{"formula": "Ag5PtPd6", "sg": "Immm, no. 71", "xc": "r2SCAN", "unscreened free-carrier plasma energy ħω_p [eV]": 4.26, "smallest principal Drude plasma energy ħω_p [eV]": 3.87, "LSPR quality factor −ε′/ε″ (λ = 633 nm)": 0.56, "solar absorptivity of the opaque material [%]": 33, "T_vis of a 10 nm film [%]": 29, "hyperbolic window width [eV]": 0.00}
{"formula": "NiMnYC2", "sg": "I-4m2, no. 119", "xc": "r2SCAN", "unscreened free-carrier plasma energy ħω_p [eV]": 3.95, "lowest bulk plasmon energy [eV]": 13.33, "solar absorptivity of the opaque material [%]": 48, "T_vis of a 10 nm film [%]": 24, "hyperbolic window width [eV]": 0.00, "absorptive part ε2 of the interband dielectric function averaged from 800 to 2500 nm": 24}